Crystal; Space group; Case; Method; Calculated widest gap near the Fermi level [eV]; Calculated gap between filled and empty levels [eV]
MgB4; Pnma; Co substituting for B (4-fold site), 1 in 32; HSE; 0.647; 0.647